{"compound": "clean monoclinic HfO2(-111) surface", "system": "surface Hf atom (bonded to 6 O, and to N of the adsorbate; 1.1 Å below the adsorbate-free surface's top heavy atom) beside intact adsorbed HNMe2, at a coverage of 0.76/nm²", "method": "r2SCAN+rVV10", "smallest bond length d(Hf–O) [Å]": 2.08, "longest Hf–O bond [Å]": 2.30, "Hf–N bond length to the adsorbate [Å]": 2.37}